Computed values

Calculations on ThSbSe (#129) with r2SCAN yield a wavenumber of the lowest-lying optical phonon at the Brillouin zone centre (negative if imaginary) of 56.64 cm⁻¹. With PBEsol, we obtain for BaSO4 (Cmcm) a wavenumber of the lowest-lying optical phonon at the Brillouin zone centre (negative if imaginary) of 30.53 cm⁻¹, a mean high-frequency relative permittivity of 2.617 and a long-wavelength index of refraction (isotropic average) of 1.618. In the lab, BaSO4 (barite, Pnma) shows a refractive index of 1.637 (single crystal, at 589 nm). With WC, we obtain for Ba2ZrPbO6 (P4/mmm) a wavenumber of the lowest-lying optical phonon at the Brillouin zone centre (negative if imaginary) of -72.45 cm⁻¹. Calculations on 2H-NbS2 (at p = 2 GPa) with rev-vdW-DF2 yield a wavenumber of the lowest-lying optical phonon at the Brillouin zone centre (negative if imaginary) of 27.70 cm⁻¹. With GFN1-xTB (tight binding), we obtain for ordered InP0.25As0.75 (#25) ((001) biaxial strain, ε = +3.6%) a wavenumber of the lowest-lying optical phonon at the Brillouin zone centre (negative if imaginary) of 25.58 cm⁻¹. Calculations on wurtzite AlN (#186) ((0001) biaxial strain, ε = +0.75%) with PBEsol yield a wavenumber of the lowest-lying optical phonon at the Brillouin zone centre (negative if imaginary) of 237.4 cm⁻¹ and a mean high-frequency relative permittivity of 4.600. In experiments on unstrained AlN (P63mc), the electronic permittivity is 4.6. Calculations on NbV2Si6 (#12) with PET-MAD-S 1.6 (machine-learned potential) yield a wavenumber of the lowest-lying optical phonon at the Brillouin zone centre (negative if imaginary) of 173.1 cm⁻¹. With PBE, we obtain for In3PSb2 (#119) ((001) biaxial strain, ε = +1%) a wavenumber of the lowest-lying optical phonon at the Brillouin zone centre (negative if imaginary) of 36.17 cm⁻¹.